Crystal & Symmetry & System & Functional & Remark & Result \\
\hline
PdNiSn & P2₁/m & (010) face, 9.4-Å-thick slab & PBEsol & - & density of states N(E) averaged over approximately EF ± 0.2 eV 0.601 states/eV per atom \\
FeAl & Imma & (001) surface, 8.2 Å film & HSE06 & doubtful: the cells may be in different spin or electronic states, so their differences needn't come from the stated change & density of states N(E) averaged over approximately EF ± 0.2 eV 0.214 states/eV per atom; spin polarization near EF 10.13 %; maximum site-projected spin moment 3.027 μB \\
Ba₂UMnO₆ & Fm3̄m & neutral Mn vacancy (VMn), supercell size: 40 atoms & PBEsol+U+SOC & doubtful: the moment doesn't fit the electron count, so bands are partly filled on this k-mesh & calculated largest gap near EF 0.515 eV; calculated energy of the lowest unoccupied state relative to the highest occupied state 0.049 eV \\
In₈P₂As₃Sb₃ & Cm & - & r2SCANh & - & calculated energy of the lowest unoccupied state relative to the highest occupied state 0.163 eV \\
CaZnSn & P6₃mc & (101̄0) face, 12.0-Å-thick slab & HSE06 & - & WF 4.1 eV \\
Hf2CuIn & I4/mmm & (100) surface, 4.4 Å film & r2SCAN & - & γ_surf 1.7 J m-2 \\
NbW₂Mo₃ & Cmmm & - & r2SCAN+SOC & - & volume 16 Å3/atom \\
La₂Cu₃Ga₆ & P6̄2m & (101̄0) face, 13.1-Å-thick slab & PBEsol & - & calculated electronic band gap 0.0 eV \\
InB₂P₂As & P3m1 & (112̄0) face, 7.0-Å-thick slab & HISS & - & calculated minimum direct band gap 1.669 eV \\
BaSrO₂ & P6̄m2 & - & LDA & - & calculated electronic band gap 2.6 eV \\
Sn2S3 & - & sheet & TASK & - & electron affinity (EA) 4.2 eV \\
MnPt₃ & P6₃/mmc & - & r2SCAN & - & heat of formation -0.5 eV/atom \\